{"compound": "As3B2Ga2Sb", "space_group": "P3m1, #156", "method": "PBEsol", "bulk modulus [GPa]": 81}
{"compound": "B4InP3Sb2", "space_group": "R3m, #160", "method": "r2SCAN+rVV10", "reflectance at 589 nm [%]": 32.83, "real part of the complex refractive index at 589 nm": 3.676, "optical extinction coefficient at a wavelength of 589 nm": 0.153, "real part of the complex refractive index at 193 nm": 1.844, "optical extinction coefficient at a wavelength of 193 nm": 2.947}
{"compound": "FePt2Ga intermetallic", "space_group": "I4/mmm, #139", "system": "-1% [001] uniaxial strain", "method": "r2SCAN", "net magnetic moment μ [μ_B/atom]": 0.86}
{"compound": "Pd3SeS3Te2", "space_group": "P3m1", "method": "SCAN", "electronic DOS in a window of about ±0.2 eV centered on the Fermi energy [states/eV per atom]": 0.448}